DFT results

La4SiGeBr4 (space group #10) by HSE06+D3 -> computed band gap 0.72 eV
VMnAl2 (space group #123), +1.5% (001) biaxial strain by PBEsol+DMFT -> computed band gap 0.00 eV
In4C3 (space group #166) by hybrid DFT (HSE06) -> computed band gap 0.00 eV
B4N3Sb (space group #38), in the B4N3As lattice by HSE03 -> computed band gap 0.00 eV